First-principles data

Q: What does r2SCAN+rVV10 give for the 180° domain wall on (11-20) in R3c LiNbO3 (the Y wall, at +3% biaxial strain across the polar axis)?
A: The wall thickness 2ξ for a tanh profile is 2.7 Å.